At the r²SCAN+rVV10 level, Ba2Te2S5 (P-1) shows a shear modulus of 10.4 GPa, a Young's modulus of elasticity of 27.6 GPa, a lateral contraction ratio ν of 0.33, a mass density of 4.23 g/cc, a bulk modulus of 22.8 GPa and a universal elastic anisotropy (A_U) of 5.3. According to r2SCAN, barium americium tantalum oxide (Ba3AmTa2O9) (P-3m1) has a V_zz at the Ta nucleus of 4.69 ×10²¹ V/m², an electric field gradient asymmetry η at the tantalum nucleus of 0.00, a magnitude of C_Q(Ta) of 359 MHz and a highest Ta NQR frequency of 77.0 MHz.